Relaxed structures from a DFT study of interstitial B at the Si core of the basal 90° Shockley partial in SiC (P63mc)

They can include metastable forms and reference structures, such as a clean host or a free molecule. Learned potentials proposed many of the starting structures, and made any amorphous part.

The defect in the dipole's cell (BC448Si448, charge +3), relaxed in r2SCAN:
897
Lattice="19.5304 -20.1947 -1.4829 17.7455 20.1947 1.5496 0 0 12.3107" pbc="T T T"
C 7.011 -2.979 -0.083
Si 5.335 -2.253 -0.098
C 19.113 -17.966 -0.008
Si 20.916 -17.342 -0.018
C 15.693 -15.418 0.012
C 20.989 -15.449 0.001
Si 17.475 -14.791 0.011
Si 22.783 -14.827 0.003
C 17.5 -12.903 0.023
C 22.816 -12.922 0.025
Si 15.74 -12.267 0.027
Si 21.045 -12.286 0.025
Si 26.389 -12.322 0.045
C 10.427 -10.413 0.028
C 15.735 -10.393 0.039
C 21.051 -10.391 0.04
C 26.396 -10.401 0.049
Si 13.963 -9.772 0.039
Si 19.272 -9.758 0.042
Si 24.615 -9.759 0.045
C 8.646 -7.95 0.006
Si 10.418 -7.352 0.039
C 31.798 -5.295 0.03
Si 6.934 -4.851 -0.031
C 33.714 -2.801 0.012
Si 31.954 -2.136 0.024
C 13.939 -7.898 0.052
C 19.247 -7.862 0.056
C 24.607 -7.839 0.054
C 29.969 -7.827 0.051
Si 15.693 -7.255 0.059
Si 21.017 -7.234 0.056
Si 26.386 -7.203 0.057
C 10.411 -5.506 0.061
C 15.642 -5.373 0.078
C 20.964 -5.339 0.069
C 26.363 -5.275 0.065
Si 12.136 -4.815 0.081
Si 17.387 -4.726 0.077
Si 22.729 -4.702 0.072
Si 28.149 -4.638 0.073
C 12.083 -2.932 0.126
C 17.275 -2.834 0.094
C 22.62 -2.8 0.089
C 28.11 -2.659 0.088
Si 15.477 -2.217 0.111
Si 20.783 -2.189 0.089
Si 26.165 -2.125 0.083
C 15.255 -0.332 0.137
C 20.578 -0.304 0.103
C 25.753 -0.263 0.068
Si 18.761 0.325 0.105
Si 23.98 0.364 0.071
Si 10.319 -2.406 0.154
Si 13.425 0.28 0.189
Si 28.692 0.656 0.317
C 9.897 -0.573 0.451
C 8.31 -0.558 1.103
Si 7.89 -2.39 1.443
C 2.933 -0.318 1.427
Si 4.765 0.293 1.374
C 4.942 2.184 1.437
Si 6.783 2.766 1.441
Si 18.265 -17.325 1.534
C 23.66 -15.472 1.537
C 18.333 -15.437 1.546
Si 20.12 -14.808 1.544
Si 7.765 -7.347 1.539
C 7.778 -5.494 1.522
C 4.436 -2.875 1.453
Si 2.716 -2.213 1.461
C 34.898 -0.289 1.541
Si 36.707 0.338 1.532
Si 26.594 0.577 1.48
C 6.823 4.675 1.496
Si 10.429 10.428 1.542
C 15.797 12.314 1.535
C 21.099 12.284 1.536
Si 17.585 12.932 1.532
Si 22.87 12.889 1.536
Si 12.236 12.973 1.528
C 17.642 14.827 1.515
C 22.907 14.764 1.515
Si 14.097 15.489 1.514
Si 19.437 15.452 1.508
C 19.553 17.35 1.48
Si 17.814 17.997 1.487
Si 14.841 -14.769 1.554
C 14.854 -12.893 1.564
C 20.152 -12.911 1.561
C 25.489 -12.947 1.577
Si 13.094 -12.259 1.566
Si 18.387 -12.277 1.564
Si 23.714 -12.299 1.569
C 13.087 -10.401 1.575
C 18.388 -10.391 1.578
C 23.723 -10.392 1.581
Si 11.312 -9.799 1.571
Si 16.613 -9.76 1.58
Si 21.941 -9.758 1.581
Si 27.289 -9.76 1.591
C 11.3 -7.942 1.578
C 16.586 -7.873 1.595
C 21.925 -7.852 1.593
C 27.293 -7.827 1.593
Si 13.051 -7.293 1.593
Si 18.348 -7.242 1.597
Si 23.701 -7.22 1.595
Si 29.079 -7.198 1.594
C 13.017 -5.422 1.616
C 18.292 -5.354 1.612
C 23.661 -5.313 1.607
C 29.095 -5.259 1.59
Si 9.541 -4.915 1.602
Si 14.748 -4.749 1.621
Si 20.047 -4.716 1.611
Si 25.436 -4.664 1.615
Si 30.927 -4.677 1.581
C 14.649 -2.858 1.648
C 19.931 -2.822 1.625
C 31.002 -2.763 1.566
C 25.355 -2.748 1.641
Si 18.118 -2.202 1.633
Si 23.485 -2.168 1.632
Si 34.674 -2.185 1.552
Si 29.215 -2.12 1.583
C 17.92 -0.316 1.645
C 29.676 -0.234 1.568
Si 21.419 0.344 1.64
Si 31.492 0.404 1.551
C 10.511 2.086 1.646
C 15.938 2.204 1.636
C 21.256 2.231 1.613
C 31.596 2.282 1.559
C 26.426 2.408 1.585
Si 12.303 2.769 1.641
Si 17.696 2.841 1.62
Si 22.983 2.887 1.597
Si 33.388 2.899 1.555
Si 28.152 3.067 1.571
C 12.238 4.673 1.599
C 17.615 4.728 1.597
C 22.926 4.761 1.587
C 28.181 4.885 1.578
Si 8.629 5.284 1.56
Si 14.02 5.332 1.595
Si 19.375 5.369 1.59
Si 24.664 5.43 1.58
Si 29.953 5.47 1.567
C 8.637 7.218 1.554
C 13.992 7.241 1.574
C 19.339 7.26 1.573
C 24.647 7.295 1.572
C 29.955 7.326 1.576
Si 12.204 7.861 1.567
Si 17.556 7.882 1.571
Si 22.867 7.897 1.571
Si 28.18 7.932 1.574
C 12.206 9.78 1.55
C 17.549 9.774 1.555
C 22.857 9.765 1.559
Si 15.775 10.408 1.551
Si 21.087 10.399 1.554
Si 26.395 10.386 1.566
C 9.557 -3.086 1.665
Si 12.864 -2.258 1.674
C 23.262 -0.279 1.652
Si 16.101 0.311 1.666
C 12.576 -0.376 1.755
Si 10.704 0.186 1.889
Si 7.495 0.207 2.75
C 5.621 -0.36 2.884
Si 6.934 -4.851 3.047
C 7.011 -2.979 2.995
Si 5.334 -2.253 2.98
Si 2.084 0.322 2.977
C 7.688 2.105 2.97
C 2.247 2.214 2.998
Si 4.064 2.826 2.986
Si 5.935 5.329 3.037
Si 22.071 15.423 3.045
C 16.891 17.365 3.03
C 19.111 -17.967 3.069
Si 20.914 -17.342 3.06
C 15.693 -15.42 3.088
C 20.988 -15.45 3.079
Si 17.473 -14.793 3.087
Si 22.783 -14.827 3.08
C 17.5 -12.904 3.1
C 22.815 -12.922 3.102
Si 15.74 -12.268 3.104
Si 21.044 -12.285 3.103
Si 26.39 -12.321 3.123
C 10.428 -10.41 3.107
C 15.735 -10.394 3.116
C 21.051 -10.39 3.117
C 26.398 -10.401 3.127
Si 13.963 -9.771 3.117
Si 19.272 -9.758 3.119
Si 24.618 -9.756 3.122
C 8.646 -7.95 3.084
C 13.939 -7.897 3.13
C 19.248 -7.862 3.133
C 24.614 -7.834 3.131
C 29.973 -7.834 3.133
Si 10.418 -7.352 3.117
Si 15.693 -7.255 3.136
Si 21.018 -7.233 3.134
Si 26.396 -7.196 3.134
C 10.41 -5.506 3.139
C 20.965 -5.34 3.146
C 26.387 -5.266 3.139
C 31.813 -5.32 3.118
Si 22.729 -4.7 3.147
Si 28.189 -4.622 3.13
C 33.742 -2.813 3.097
C 28.208 -2.651 3.119
Si 31.987 -2.162 3.103
C 32.281 -0.266 3.077
Si 34.08 0.354 3.083
Si 29.077 0.559 3.088
C 34.218 2.243 3.089
C 23.881 2.274 3.144
C 28.98 2.367 3.101
Si 9.547 2.691 3.138
Si 20.353 2.857 3.148
Si 25.575 2.981 3.147
Si 30.792 2.958 3.099
C 9.53 4.626 3.116
C 14.936 4.712 3.138
C 20.278 4.739 3.13
C 25.554 4.832 3.124
C 30.805 4.814 3.104
Si 11.321 5.295 3.129
Si 16.707 5.356 3.132
Si 22.027 5.387 3.125
Si 27.297 5.489 3.116
C 11.311 7.22 3.108
C 16.671 7.255 3.113
C 21.997 7.268 3.112
C 27.295 7.336 3.114
Si 9.531 7.859 3.093
Si 14.883 7.874 3.11
Si 20.217 7.887 3.109
Si 25.517 7.921 3.111
C 9.536 9.786 3.082
C 14.881 9.776 3.093
C 20.207 9.769 3.095
C 25.509 9.775 3.105
Si 13.104 10.415 3.086
Si 18.437 10.405 3.091
Si 23.735 10.39 3.097
C 13.122 12.336 3.071
C 18.456 12.302 3.074
C 23.737 12.26 3.08
Si 14.919 12.944 3.07
Si 20.234 12.92 3.071
C 14.97 14.846 3.054
C 20.287 14.808 3.051
Si 16.78 15.465 3.05
C 15.641 -5.373 3.155
Si 12.136 -4.816 3.159
Si 17.386 -4.727 3.154
C 12.082 -2.932 3.203
C 17.273 -2.835 3.17
C 22.62 -2.801 3.159
Si 10.319 -2.406 3.232
Si 15.475 -2.217 3.188
Si 20.786 -2.192 3.162
Si 26.311 -2.105 3.15
C 15.253 -0.333 3.213
C 20.588 -0.306 3.169
C 26.205 -0.192 3.179
Si 18.766 0.325 3.176
Si 24.097 0.418 3.165
C 13.246 2.172 3.191
C 18.609 2.217 3.159
Si 15.017 2.82 3.171
Si 13.424 0.28 3.266
C 9.896 -0.573 3.528
C 8.309 -0.558 4.18
C 4.436 -2.875 4.532
Si 7.89 -2.39 4.521
Si 2.715 -2.213 4.54
C 2.934 -0.318 4.506
Si 4.765 0.293 4.452
C 4.942 2.183 4.515
Si 6.783 2.766 4.519
Si 18.261 -17.325 4.61
C 23.66 -15.472 4.615
C 18.332 -15.438 4.623
Si 14.843 -14.763 4.63
Si 20.119 -14.808 4.621
C 14.858 -12.889 4.641
C 20.152 -12.911 4.638
Si 13.095 -12.26 4.643
Si 18.387 -12.278 4.642
Si 23.714 -12.299 4.646
Si 11.312 -9.799 4.65
Si 7.765 -7.347 4.617
C 7.778 -5.494 4.6
C 31.013 -2.771 4.646
Si 34.68 -2.187 4.635
Si 29.231 -2.103 4.638
C 34.894 -0.291 4.622
C 29.692 -0.225 4.57
Si 36.703 0.336 4.612
Si 31.492 0.395 4.61
C 31.596 2.279 4.629
Si 33.384 2.896 4.629
C 6.823 4.675 4.574
C 28.182 4.875 4.643
Si 8.629 5.284 4.638
Si 29.951 5.467 4.648
C 8.637 7.218 4.631
Si 12.205 7.861 4.645
Si 17.557 7.882 4.649
Si 22.865 7.9 4.649
C 12.208 9.779 4.628
C 17.549 9.774 4.633
C 22.855 9.768 4.637
Si 10.43 10.426 4.622
Si 15.775 10.408 4.629
Si 21.086 10.4 4.632
Si 26.394 10.386 4.644
C 15.796 12.313 4.613
C 21.098 12.285 4.614
Si 17.584 12.932 4.61
Si 22.87 12.89 4.614
Si 12.242 12.964 4.613
C 17.641 14.826 4.593
C 22.907 14.764 4.592
Si 14.105 15.479 4.596
Si 19.436 15.452 4.586
C 19.553 17.35 4.557
Si 17.815 17.996 4.566
C 18.013 19.893 4.551
C 25.489 -12.947 4.654
C 13.087 -10.401 4.653
C 18.387 -10.391 4.655
C 23.724 -10.391 4.658
Si 16.613 -9.76 4.658
Si 21.942 -9.756 4.658
Si 27.29 -9.759 4.668
C 11.3 -7.942 4.657
C 16.585 -7.873 4.672
C 21.927 -7.849 4.67
C 27.295 -7.826 4.671
Si 13.051 -7.293 4.671
Si 18.348 -7.242 4.674
Si 23.704 -7.216 4.671
Si 29.081 -7.193 4.672
C 13.016 -5.422 4.694
C 18.291 -5.355 4.689
C 23.668 -5.308 4.679
C 29.098 -5.252 4.668
Si 9.54 -4.915 4.679
Si 14.748 -4.749 4.699
Si 20.046 -4.716 4.686
Si 25.446 -4.652 4.674
Si 30.932 -4.68 4.659
C 9.557 -3.086 4.743
C 14.649 -2.858 4.726
C 19.929 -2.822 4.696
C 25.378 -2.73 4.674
Si 18.117 -2.202 4.707
Si 23.5 -2.166 4.683
C 17.919 -0.316 4.715
C 23.292 -0.277 4.688
Si 16.101 0.311 4.74
Si 21.431 0.346 4.692
C 10.511 2.086 4.723
C 15.939 2.204 4.712
C 21.256 2.231 4.686
C 26.434 2.395 4.696
Si 12.303 2.769 4.718
Si 17.697 2.841 4.695
Si 22.982 2.887 4.688
Si 28.158 3.044 4.664
C 12.238 4.673 4.676
C 17.615 4.728 4.673
C 22.925 4.762 4.666
Si 14.02 5.332 4.672
Si 19.376 5.369 4.667
Si 24.659 5.442 4.661
C 13.993 7.241 4.651
C 19.34 7.26 4.651
C 24.643 7.303 4.651
C 29.954 7.326 4.652
Si 28.18 7.936 4.653
Si 12.864 -2.258 4.751
C 12.576 -0.376 4.832
Si 26.686 0.568 4.902
Si 10.704 0.186 4.966
Si 7.495 0.207 5.828
C 5.621 -0.36 5.962
Si 28.837 0.566 5.999
C 7.688 2.105 6.048
C 19.11 -17.966 6.145
Si 20.914 -17.342 6.136
Si 6.934 -4.851 6.125
C 7.011 -2.979 6.073
Si 5.334 -2.253 6.058
Si 2.084 0.322 6.055
C 2.247 2.214 6.075
Si 4.064 2.826 6.063
Si 5.935 5.329 6.114
Si 20.233 12.92 6.149
C 14.974 14.843 6.138
C 20.287 14.809 6.129
Si 22.07 15.423 6.123
Si 16.782 15.464 6.131
C 16.897 17.364 6.112
C 15.693 -15.419 6.166
C 20.988 -15.449 6.156
Si 17.473 -14.792 6.165
Si 22.783 -14.827 6.157
C 17.5 -12.904 6.179
C 22.816 -12.922 6.179
Si 15.74 -12.267 6.182
Si 21.045 -12.285 6.179
Si 26.39 -12.321 6.2
C 10.427 -10.414 6.186
C 15.735 -10.393 6.194
C 21.051 -10.39 6.193
C 26.397 -10.401 6.203
Si 13.963 -9.772 6.195
Si 19.272 -9.758 6.196
Si 24.617 -9.756 6.199
C 8.646 -7.95 6.162
C 13.939 -7.898 6.208
C 19.247 -7.862 6.21
C 24.612 -7.834 6.208
C 29.973 -7.833 6.21
Si 10.418 -7.352 6.195
Si 15.693 -7.255 6.214
Si 21.017 -7.233 6.21
Si 26.394 -7.194 6.208
C 10.41 -5.506 6.217
C 15.641 -5.373 6.233
C 20.965 -5.339 6.221
C 26.379 -5.262 6.211
C 31.811 -5.317 6.202
Si 12.136 -4.816 6.237
Si 17.387 -4.726 6.231
Si 22.729 -4.699 6.216
Si 28.173 -4.603 6.195
C 17.274 -2.834 6.246
C 22.62 -2.799 6.216
C 33.736 -2.81 6.179
C 28.168 -2.608 6.18
Si 20.785 -2.19 6.228
Si 31.978 -2.16 6.177
Si 26.216 -2.096 6.236
C 20.585 -0.303 6.226
C 32.252 -0.266 6.156
Si 18.764 0.326 6.243
Si 34.062 0.356 6.157
C 18.606 2.217 6.234
C 34.213 2.243 6.164
C 23.863 2.261 6.229
C 29.023 2.407 6.17
Si 9.547 2.691 6.215
Si 15.017 2.82 6.247
Si 20.35 2.856 6.225
Si 25.551 2.991 6.219
Si 30.783 2.965 6.171
C 9.53 4.626 6.194
C 14.936 4.712 6.216
C 20.277 4.739 6.207
C 25.545 4.839 6.202
C 30.817 4.825 6.178
Si 11.322 5.295 6.206
Si 16.707 5.356 6.209
Si 22.026 5.388 6.204
Si 27.295 5.485 6.185
C 11.312 7.221 6.186
C 16.672 7.254 6.19
C 21.997 7.269 6.19
C 27.295 7.333 6.189
Si 9.531 7.858 6.171
Si 14.884 7.873 6.187
Si 20.217 7.887 6.187
Si 25.516 7.92 6.191
C 9.537 9.784 6.161
C 14.882 9.775 6.171
C 20.206 9.769 6.173
C 25.509 9.774 6.184
Si 13.105 10.413 6.166
Si 18.436 10.406 6.169
Si 23.735 10.39 6.174
C 13.125 12.33 6.155
C 18.454 12.302 6.152
C 23.737 12.26 6.158
Si 14.92 12.942 6.151
C 12.083 -2.932 6.281
Si 10.319 -2.406 6.309
Si 15.476 -2.217 6.264
C 15.254 -0.332 6.289
C 25.825 -0.234 6.331
Si 13.425 0.28 6.343
Si 24.027 0.373 6.269
C 13.246 2.172 6.268
C 9.897 -0.573 6.606
C 8.31 -0.558 7.258
Si 4.765 0.293 7.53
C 4.436 -2.875 7.609
Si 7.89 -2.39 7.598
Si 2.716 -2.213 7.618
C 2.934 -0.318 7.584
C 29.614 -0.21 7.584
C 4.942 2.184 7.593
Si 6.783 2.766 7.597
C 19.553 17.35 7.638
Si 17.814 17.996 7.647
C 18.013 19.892 7.63
Si 18.265 -17.322 7.686
C 23.66 -15.471 7.692
C 18.334 -15.435 7.7
Si 14.842 -14.762 7.706
Si 20.12 -14.807 7.698
C 14.857 -12.888 7.718
C 20.153 -12.91 7.715
C 25.489 -12.947 7.732
Si 13.093 -12.262 7.721
Si 18.388 -12.275 7.718
Si 23.714 -12.299 7.723
C 13.087 -10.403 7.731
C 18.388 -10.39 7.732
C 23.723 -10.392 7.734
Si 11.312 -9.8 7.727
Si 16.614 -9.759 7.735
Si 21.939 -9.759 7.735
Si 27.289 -9.759 7.745
C 11.3 -7.943 7.734
C 16.586 -7.872 7.75
C 21.922 -7.854 7.747
C 27.291 -7.825 7.747
Si 7.765 -7.347 7.694
Si 13.051 -7.293 7.748
Si 23.697 -7.222 7.747
Si 29.076 -7.191 7.743
C 7.778 -5.494 7.678
C 29.087 -5.247 7.735
Si 25.424 -4.673 7.748
Si 30.918 -4.666 7.733
C 25.321 -2.771 7.749
C 30.985 -2.752 7.72
Si 34.669 -2.184 7.714
Si 29.194 -2.084 7.695
C 34.887 -0.288 7.694
Si 36.701 0.338 7.687
Si 31.422 0.405 7.668
C 31.593 2.282 7.701
Si 33.379 2.896 7.703
Si 28.158 3.057 7.697
C 6.823 4.675 7.651
C 22.92 4.761 7.746
C 28.179 4.881 7.718
Si 8.629 5.284 7.716
Si 19.374 5.369 7.744
Si 24.658 5.435 7.743
Si 29.954 5.468 7.718
C 8.637 7.218 7.709
C 13.993 7.241 7.729
C 19.339 7.26 7.728
C 24.644 7.298 7.733
C 29.955 7.326 7.729
Si 12.205 7.861 7.723
Si 17.556 7.882 7.726
Si 22.866 7.899 7.728
Si 28.18 7.93 7.731
C 12.207 9.779 7.708
C 17.549 9.774 7.711
C 22.856 9.766 7.715
Si 10.43 10.427 7.7
Si 15.775 10.408 7.708
Si 21.086 10.399 7.709
Si 26.395 10.385 7.722
C 15.796 12.314 7.694
C 21.098 12.284 7.692
Si 17.584 12.932 7.69
Si 22.87 12.889 7.692
Si 12.242 12.966 7.693
C 17.641 14.827 7.674
C 22.907 14.764 7.67
Si 14.103 15.481 7.676
Si 19.436 15.452 7.665
Si 18.348 -7.241 7.751
C 13.017 -5.422 7.771
C 18.292 -5.353 7.766
C 23.652 -5.319 7.755
Si 9.541 -4.915 7.757
Si 14.749 -4.749 7.776
Si 20.047 -4.715 7.763
C 9.557 -3.086 7.82
C 14.651 -2.857 7.803
C 19.933 -2.82 7.77
Si 12.865 -2.258 7.829
Si 18.119 -2.2 7.782
Si 23.456 -2.168 7.762
C 17.92 -0.315 7.789
C 23.177 -0.286 7.776
Si 16.102 0.311 7.815
Si 21.385 0.34 7.776
C 10.512 2.086 7.801
C 15.937 2.204 7.789
C 21.242 2.23 7.767
C 26.422 2.399 7.754
Si 12.304 2.769 7.796
Si 17.695 2.84 7.773
Si 22.971 2.885 7.763
C 12.238 4.673 7.754
C 17.614 4.728 7.75
Si 14.02 5.332 7.75
C 12.578 -0.376 7.91
Si 26.509 0.553 7.901
Si 10.705 0.186 8.044
Si 7.496 0.207 8.905
Si 28.664 0.638 8.887
C 5.622 -0.36 9.039
Si 5.335 -2.253 9.135
Si 2.083 0.323 9.132
C 7.688 2.105 9.125
Si 4.064 2.826 9.141
C 19.11 -17.965 9.223
Si 20.914 -17.341 9.214
C 15.702 -15.401 9.244
C 20.988 -15.449 9.234
Si 17.48 -14.784 9.242
Si 22.783 -14.827 9.235
C 8.646 -7.951 9.239
Si 6.934 -4.851 9.202
C 7.011 -2.979 9.151
C 28.1 -2.65 9.223
Si 31.945 -2.128 9.248
C 32.238 -0.241 9.214
Si 34.065 0.366 9.224
C 2.246 2.214 9.152
C 34.216 2.252 9.241
C 29.012 2.401 9.234
Si 30.786 2.964 9.235
Si 5.934 5.33 9.191
Si 9.531 7.859 9.249
C 9.536 9.786 9.238
C 14.88 9.776 9.249
Si 13.104 10.416 9.246
Si 18.436 10.405 9.247
C 13.122 12.337 9.237
C 18.456 12.302 9.23
C 23.738 12.259 9.235
Si 14.919 12.945 9.232
Si 20.234 12.92 9.227
C 14.969 14.847 9.221
C 20.288 14.808 9.207
Si 22.071 15.423 9.201
Si 16.779 15.466 9.211
C 16.889 17.366 9.193
C 17.504 -12.898 9.256
C 22.816 -12.922 9.257
Si 15.741 -12.266 9.259
Si 21.045 -12.286 9.258
Si 26.389 -12.321 9.278
C 10.428 -10.415 9.263
C 15.736 -10.392 9.271
C 21.05 -10.391 9.272
C 26.396 -10.4 9.281
Si 13.963 -9.772 9.272
Si 19.271 -9.758 9.274
Si 24.614 -9.759 9.277
C 13.939 -7.897 9.286
C 19.246 -7.863 9.288
C 24.606 -7.84 9.285
C 29.967 -7.824 9.288
Si 10.418 -7.352 9.272
Si 15.694 -7.254 9.291
Si 21.015 -7.235 9.288
Si 26.385 -7.203 9.285
C 10.411 -5.506 9.294
C 15.643 -5.372 9.311
C 20.961 -5.341 9.3
C 26.361 -5.278 9.287
C 31.794 -5.291 9.285
Si 12.137 -4.815 9.314
Si 17.388 -4.725 9.309
Si 22.724 -4.705 9.298
Si 28.144 -4.63 9.255
C 17.278 -2.832 9.325
C 22.607 -2.806 9.305
C 33.708 -2.798 9.262
Si 15.478 -2.216 9.343
Si 20.775 -2.188 9.312
Si 26.151 -2.125 9.285
C 20.555 -0.304 9.317
C 25.715 -0.265 9.344
Si 18.752 0.325 9.328
Si 23.95 0.361 9.324
C 13.246 2.172 9.346
C 18.599 2.217 9.314
C 23.858 2.255 9.304
Si 9.547 2.691 9.293
Si 15.017 2.819 9.326
Si 20.343 2.856 9.303
Si 25.56 2.962 9.297
C 9.53 4.626 9.272
C 14.936 4.712 9.294
C 20.273 4.739 9.286
C 25.549 4.817 9.287
C 30.813 4.821 9.254
Si 11.322 5.295 9.284
Si 16.707 5.356 9.287
Si 22.022 5.388 9.281
Si 27.298 5.47 9.268
C 11.311 7.221 9.263
C 16.671 7.254 9.268
C 21.995 7.268 9.268
C 27.295 7.322 9.27
Si 14.883 7.873 9.265
Si 20.216 7.887 9.265
Si 25.518 7.918 9.269
C 20.206 9.769 9.251
C 25.511 9.773 9.261
Si 23.736 10.389 9.252
C 12.083 -2.932 9.359
Si 10.319 -2.406 9.387
C 15.258 -0.332 9.368
Si 13.426 0.28 9.421
C 9.897 -0.573 9.684
C 8.31 -0.558 10.336
Si 4.765 0.293 10.607
C 4.437 -2.875 10.686
Si 7.89 -2.39 10.676
Si 2.716 -2.213 10.694
C 2.934 -0.317 10.66
C 4.942 2.184 10.67
Si 6.783 2.766 10.674
C 6.823 4.675 10.729
C 22.907 14.764 10.748
Si 19.437 15.453 10.742
C 19.552 17.351 10.715
Si 17.813 17.997 10.723
C 18.009 19.894 10.706
Si 18.268 -17.321 10.768
C 23.66 -15.471 10.77
C 18.334 -15.434 10.779
Si 14.845 -14.759 10.787
Si 20.121 -14.807 10.777
C 14.858 -12.887 10.797
C 20.153 -12.91 10.794
C 25.489 -12.947 10.81
Si 13.094 -12.262 10.798
Si 18.388 -12.275 10.798
Si 23.713 -12.3 10.801
C 13.087 -10.403 10.807
C 18.388 -10.39 10.811
C 23.722 -10.393 10.813
Si 11.312 -9.8 10.803
Si 16.613 -9.76 10.814
Si 21.939 -9.759 10.814
Si 27.288 -9.76 10.823
C 11.3 -7.943 10.811
C 16.586 -7.873 10.828
C 21.921 -7.854 10.825
C 27.288 -7.825 10.826
Si 7.765 -7.347 10.772
Si 13.052 -7.293 10.826
Si 18.348 -7.241 10.83
Si 23.695 -7.224 10.827
Si 29.07 -7.191 10.824
C 7.778 -5.494 10.755
C 13.017 -5.422 10.849
C 18.292 -5.353 10.845
C 23.652 -5.32 10.836
C 29.064 -5.231 10.818
Si 9.541 -4.915 10.835
Si 20.047 -4.715 10.844
Si 25.425 -4.678 10.834
Si 30.886 -4.65 10.812
C 25.325 -2.772 10.844
C 30.898 -2.654 10.8
Si 23.45 -2.17 10.849
Si 28.981 -2.229 10.806
Si 34.667 -2.18 10.786
C 34.878 -0.283 10.77
C 28.309 -0.192 10.806
B 29.697 0.026 10.761
Si 36.699 0.34 10.764
Si 26.475 0.432 10.844
Si 31.575 0.493 10.771
C 21.238 2.229 10.844
C 26.462 2.3 10.826
C 31.621 2.341 10.786
Si 22.966 2.884 10.835
Si 33.405 2.925 10.783
Si 28.17 3.006 10.794
C 12.238 4.673 10.832
C 17.614 4.728 10.83
C 22.918 4.761 10.821
C 28.18 4.845 10.801
Si 8.629 5.284 10.793
Si 14.02 5.332 10.828
Si 19.374 5.369 10.823
Si 24.655 5.436 10.814
Si 29.951 5.456 10.798
C 8.636 7.218 10.787
C 13.992 7.242 10.807
C 19.339 7.259 10.807
C 24.643 7.299 10.807
C 29.952 7.318 10.808
Si 12.204 7.862 10.8
Si 17.556 7.882 10.805
Si 22.865 7.899 10.805
Si 28.18 7.929 10.807
C 12.205 9.78 10.785
C 17.549 9.773 10.789
C 22.856 9.766 10.793
Si 10.428 10.43 10.777
Si 15.775 10.409 10.785
Si 21.087 10.399 10.787
Si 26.396 10.385 10.8
C 15.798 12.314 10.771
C 21.099 12.284 10.769
Si 17.585 12.932 10.767
Si 22.871 12.889 10.77
Si 12.235 12.976 10.774
C 17.642 14.827 10.75
Si 14.093 15.492 10.756
Si 14.749 -4.749 10.854
C 9.557 -3.086 10.898
C 14.651 -2.857 10.881
C 19.933 -2.82 10.857
Si 12.865 -2.258 10.906
Si 18.119 -2.2 10.866
C 17.92 -0.314 10.877
C 23.158 -0.29 10.861
Si 16.102 0.311 10.899
Si 21.374 0.338 10.859
C 10.512 2.086 10.879
C 15.937 2.204 10.869
Si 12.304 2.769 10.874
Si 17.695 2.84 10.853
C 12.578 -0.376 10.988
Si 10.705 0.186 11.122
Si 7.495 0.207 11.983
C 5.621 -0.36 12.117
Si 2.083 0.323 12.208
C 7.688 2.105 12.203
C 2.246 2.214 12.23
Si 4.064 2.826 12.218
C 32.262 -0.247 12.32
Si 34.082 0.366 12.321
C 34.218 2.252 12.322
Si 30.794 2.973 12.337
C 9.53 4.626 12.349
C 25.551 4.818 12.343
C 30.817 4.827 12.34
Si 5.934 5.329 12.269
Si 27.299 5.471 12.339
C 11.311 7.221 12.341
C 16.671 7.254 12.346
C 21.996 7.268 12.345
C 27.296 7.322 12.344
Si 9.531 7.859 12.326
Si 14.883 7.873 12.343
Si 20.216 7.887 12.343
Si 25.518 7.917 12.344
C 9.535 9.786 12.315
C 14.88 9.776 12.326
C 20.207 9.769 12.328
C 25.511 9.772 12.338
Si 13.104 10.415 12.321
Si 18.437 10.405 12.324
Si 23.736 10.389 12.33
C 13.123 12.336 12.308
C 18.456 12.301 12.307
C 23.738 12.259 12.313
Si 14.92 12.946 12.306
Si 20.234 12.919 12.305
C 14.969 14.848 12.291
C 20.288 14.808 12.284
Si 22.071 15.423 12.278
Si 16.779 15.467 12.285
C 16.887 17.368 12.266
C 13.246 2.172 12.424
C 18.604 2.216 12.395
C 23.863 2.255 12.368
C 29.023 2.425 12.351
Si 9.547 2.691 12.371
Si 15.017 2.82 12.404
Si 20.348 2.856 12.383
Si 25.561 2.966 12.351
C 14.936 4.712 12.372
C 20.276 4.738 12.365
Si 11.321 5.295 12.362
Si 16.707 5.356 12.365
Si 22.024 5.387 12.358
C 18.011 19.894 13.781
